formula; symmetry; system; theory; remark; ionisation energy [eV]
CaLa₂ZrO₆ (calcium lanthanum zirconium oxide); R3̄, no. 148; (101̄0) facet, slab thickness = 6.9 Å; DFT (r2SCAN); -; 5.19
ordered W₀.₄Mo₀.₆SSe; Cm, no. 8; two-dimensional crystal, number of layers: 1; optB88-vdW; doubtful; 5.82